Simulation summary

compound  space group  functional  V/N [Å³ per atom]
Cu2MgSiO4  C2/m, No. 12  optB88-vdW  10
chalcopyrite-type ZnSnP2  -  r²SCAN  23